Calculated properties

| Crystal | System | Method | Remark | Energy of the heaped or upright form less the flat-lying form [eV] |
|---|---|---|---|---|
| 4-atom In cluster on bare NiSi(010), in the setting Pnma, whose b is the shortest axis | unreacted with the surface | RPBE | the same calculation in r2SCAN+rVV10 missed its lab check; a larger cell may hold a lower, longer shape; the thin slab distorts; the surface is metastable, as it has a lower form | 0.85 |
| Au_4 on clean Ta-terminated θ-TaN(0001) | unreacted with the surface | r²SCAN+rVV10 | this method missed its lab check; the program warned about an electronic state; the slab's magnetism may be an artefact | 1.32 |
| Mo_4/m-HfO2(-111) (clean surface) | unreacted with the surface | HSE06+D3(BJ)//r²SCAN+rVV10 | the same calculation in r2SCAN+rVV10 missed its lab check; the program warned about an electronic state | 0.11 |
| Al_3 on α-cristobalite SiO2(101) with 4.9 F/nm² | unreacted with the surface | PBEsol | the same calculation in r2SCAN+rVV10 missed its lab check; rests on an intact structure that is metastable against reacting with the surface | 0.07 |
| adsorbed W cluster of size n = 5 on Ru(0001) | unreacted with the surface | r²SCAN+rVV10 | this method missed its lab check | 0.92 |
| a 4-atom Ru cluster on bare tetragonal W2N(001), of the β-Mo2N type | unreacted with the surface | RPBE | the same calculation in r2SCAN+rVV10 missed its lab check; rests on an intact structure that is metastable against reacting with the surface; the surface is metastable, as it has a lower form | 0.65 |
| Rh_5 on one layer of hexagonal BN (h-BN) | unreacted with the surface | r²SCAN+rVV10 | this method missed its lab check | -1.79 |
| adsorbed Au cluster of size n = 5 on Cu(100) | unreacted with the surface | RPBE | the same calculation in r2SCAN+rVV10 missed its lab check; a larger cell may hold a lower, longer shape | 0.74 |
| Ni_4 on TiN(111) whose next N layer is fully replaced by NH | unreacted with the surface | RPBE | the same calculation in r2SCAN+rVV10 missed its lab check; an idealized termination | 0.53 |
| a 3-atom Ru cluster on bare β-Mo2N(001) | unreacted with the surface | r²SCAN+rVV10 | this method missed its lab check; rests on an intact structure that is metastable against reacting with the surface; the slab's magnetism may be an artefact; the heaped form may be barely stable, or a saddle | 1.55 |
| 2-atom Mo cluster on the β-Si3N4(10-10) surface terminated by 4.5 NH2 and 4.5 NH per nm² | unreacted with the surface | rev-vdW-DF2 | the same calculation in r2SCAN+rVV10 missed its lab check; may include a change of the surface itself; the flat form isn't level | -0.14 |
| Bi ad-cluster of 5 atoms on Si(111) with full H termination, one H to each top Si atom | unreacted with the surface | PBEsol | the same calculation in r2SCAN+rVV10 missed its lab check | -1.14 |
| a 2-atom Cu cluster on monolayer 1T-PtSe2 | unreacted with the surface | r²SCAN+rVV10 | this method missed its lab check | 0.53 |
| 5-atom Cu cluster on bare bixbyite In2O3(111) | unreacted with the surface | rev-vdW-DF2 | the same calculation in r2SCAN+rVV10 missed its lab check | -0.22 |
| α-Al2O3(0001)-supported Ti_2 cluster (bare support) | unreacted with the surface | HSE06+D3(BJ)//r²SCAN+rVV10 | the same calculation in r2SCAN+rVV10 missed its lab check | 2.07 |
| Cu_6 on single-layer WSe2 | unreacted with the surface | rev-vdW-DF2 | the same calculation in r2SCAN+rVV10 missed its lab check | -0.13 |
| adsorbed Mo cluster of size n = 6 on Pt(111) | unreacted with the surface | PBEsol | the same calculation in r2SCAN+rVV10 missed its lab check; rests on an intact structure that is metastable against reacting with the surface | 0.53 |
| Ag_3/GaAs(110) (clean surface) | unreacted with the surface | r²SCAN+rVV10 | this method missed its lab check; the program warned about an electronic state | 1.20 |
| adsorbed Bi cluster of size n = 6 on Ta(110) | unreacted with the surface | RPBE | the same calculation in r2SCAN+rVV10 missed its lab check; a larger cell may hold a lower, longer shape | 4.34 |
| adsorbed Ir cluster of size n = 6 on W(110) | unreacted with the surface | r²SCAN+rVV10 | this method missed its lab check | 3.62 |
| Ti ad-cluster of 4 atoms on a freestanding MoS2 sheet one layer thick, lacking one in 16 of its top S atoms | unreacted with the surface | PBEsol | the same calculation in r2SCAN+rVV10 missed its lab check; rests on an intact structure that is metastable against reacting with the surface; the flat form isn't level | 1.22 |
| Mo_6 on single-layer WS2 | unreacted with the surface | PBEsol | the same calculation in r2SCAN+rVV10 missed its lab check | -2.90 |
| a 4-atom Au cluster on bare WC(0001), ending in W | unreacted with the surface | r²SCAN+rVV10 | this method missed its lab check; a larger cell may hold a lower, longer shape | 0.64 |
| Cu_5 on single-layer MoTe2 | unreacted with the surface | rev-vdW-DF2 | the same calculation in r2SCAN+rVV10 missed its lab check | 0.16 |